{"compound": "Sn3Te2S2", "space_group": "P-1", "system": "selenium-for-tellurium substitution (Se_Te), 1 of 10 replaced", "method": "r2SCAN+D3(BJ)", "N(E) within ~0.4 eV of EF [states/eV per atom]": 0.341}